DFT results

We ran HSE06 on N on C's site next to a vacancy of Si in 4H-SiC (P63mc) (on the hexagonal site of C and the quasi-cubic site of Si, net spin 2 μB at charge -1 and 1 μB at charge -2) (remark: such energies were too low in their lab check) and found that its vertical emission energy for radiative electron capture at charge state -1 is 0.51 eV, its vertical photoionisation energy for electron release from charge state -2 is 1.16 eV, its vertical emission energy for recombination of a valence band hole with the defect in charge state -2 is 1.98 eV and its vertical hole photoionization energy of the defect in charge state -1 is 2.63 eV.
We ran HISS on a defect pair of a vacancy on the hafnium sublattice and a vacancy on the oxygen sublattice in monoclinic hafnium dioxide (on the O site with 3 Hf neighbours at a mean 2.08 Å, net spin 0 μB at charge -2 and 1 μB at charge -3, in a metastable form at charge -3) (remark: the host also self-traps holes; such values missed their lab check) and found that its vertical emission energy for recombination of a valence band hole with the defect in charge state -3 is 4.34 eV.